Simulation summary

| compound | space group | system | theory | remark | result |
|---|---|---|---|---|---|
| Si(001)-(2×1):H surface, apart from the reacting sites | - | reaction SiHCl* → Si* + HCl(g) (elimination from an adsorbed fragment; the group's Cl leaves with one of its own H atoms) bridging the two atoms of one dimer (Si and Si), periodic surface cell, 2.36 nm² | HSE06-D3(BJ)//r2SCAN+rVV10 with a CCSD(T) cluster correction | not checked against measurements | barrier height 2.76 eV; ΔE‡_rev (adsorbed products) 0.48 eV |
| amorphous InGaZnO4 of low density (5.24 g/cm³) | - | O atom (neighbours Zn at 1.94 Å (which has 4 O), Zn at 1.96 Å (4 O), In at 2.00 Å (4 O); 3.72 Å from the defect) at an O vacancy (charge 0; the missing O was bonded to 1 In, 1 Ga and 1 Zn; nearest metals Zn at 1.7 Å, In at 1.7 Å, Ga at 2.8 Å, In at 3.1 Å and Ga at 3.3 Å), 1 eV broadening, energy scale calibrated to ZnO's measured peak | LAK with a full core hole on r2SCAN geometries | such values missed their lab check; a learned potential made the glass | leading-edge position of the O K-edge XAS at σ_abs = 0.25 Mb 530.40 eV; normalized first moment of the O K-edge XAS spectrum over 528–548 eV 538.29 eV; X-ray energy at which the O K-edge absorption has its only peak 536.3 eV |
| (0001) face of 4H-SiC with a single OH on every outermost silicon | - | RuO4 adsorbed, 0.98 nm² supercell, gas pressure 10 Pa | transition-state theory on r2SCAN+rVV10 | not checked against measurements; an electron probably moves on adsorption; on the hexagonally stacked one of this polytype's two terraces | log10 θ_mol,eq (fractional, non-reactive) at 250 °C -8.2 |
| amorphous Al2O3 surface bearing 7.2 OH groups per nm² | - | full inhibitor layer of chlorotrimethylsilane (bound by SiMe3Cl + H* → SiC3H9* + HCl), 2.7 molecules per nm² in a 1.11 nm² surface cell | r2SCAN+rVV10 | this method missed its lab check on layers' densities and losses; one patch of a glass that a learned potential made; the slab has a lower form | reaction energy per molecule, averaged over the layer -0.36 eV; energy change on re-adsorption of the most loosely bound inhibitor molecule -0.30 eV |
| MoSi2 | I4/mmm | freestanding [110]-oriented nanowire, 0.47 nm in diameter,, Mo2Si4 per period, 6 atoms in total | r2SCAN meta-GGA | partly reconstructed from the ideal cut; magnetic here, unlike the bulk, perhaps spuriously | average bond length change upon relaxation from the ideal cut -0.8 %; max. NW cross-sectional width (nucleus to nucleus) 3.2 angstrom |
| CH3OH(a) → CH3O(a) + H(a) on the Al-terminated (110) face of Al3Ti | - | - | r2SCAN+rVV10//rev-vdW-DF2 | not checked against measurements | ΔE_r (each adsorbed species calculated separately) -0.92 eV |
| (2×1)-reconstructed Si0.5Ge0.5(100) surface with one H bonded to each dimer atom and 0.8 HF per nm² added afterward | - | recoil ejection of F from the surface, primary knock-on atom F, 0.76 Å deeper than the outermost atom, 1 F–Si bond to the slab, directed along the normal toward vacuum, 1.22 nm² cell, 0 K | HSE06 on r2SCAN geometries | not checked against measurements | neutral F removal energy at frozen geometry 5.86 eV |
| polar orthorhombic (Pca21) HfO2 with Ca on 3.12% of the cation sites and compensating vacancies on 1.56% of the O sites | - | (001) film at +1% biaxial strain, one quasi-random Hf31CaO63 cell, single domain, axis 1 the long one and 3 along the polarization as counted from fluorite | r2SCAN+rVV10 | - | clamped-ion piezoelectric coefficient e33 0.56 C m⁻²; internal-strain term of e33 -2.15 C m⁻²; elastic stiffness coefficient C33, clamped-ion contribution 435 GPa |
| step in which adsorbed RhCl2 and adsorbed H react to give adsorbed RhCl and adsorbed HCl on Rh(111) | - | - | rev-vdW-DF2 | this method puts whole depositions too far uphill | ΔE_r (each adsorbed species calculated separately) 1.69 eV |
| the reaction SiClN(C(CH3)(NCH3))(CH3)* → Me-amd* + SiCl* on Si-terminated IrSi(011) (axes b < a < c) | - | Me-amd: N,N'-dimethylacetamidinate | optB88-vdW//rev-vdW-DF2 | the same calculation in rev-vdW-DF2 missed its lab check | activation barrier relative to the adsorbed reactant 0.98 eV |
| beta-Si3N4 | P63/m | O on N's site, 2c (on the threefold axis) N site, charge +1 | HSE06 hybrid DFT | - | O self-force constant along the softest principal axis 10.4 eV/Å²; middle eigenvalue of the on-site force-constant matrix of O 22.3 eV/Å²; maximum principal value of the onsite force-constant tensor Φ_ii of the oxygen atom 22.3 eV/Å² |
| CaHfO3 with the perovskite structure | - | (001) epitaxial film at a biaxial misfit strain of -3%, P21/m phase, pseudocubic axes chosen so that a ≤ b | DFT (PBEsol) | the same calculation in PBEsol on the r2SCAN+rVV10 structure missed its lab check | optical dielectric constant along the a axis 4.48; ion-clamped dielectric constant along b 4.38; ε_∞ along c 4.53 |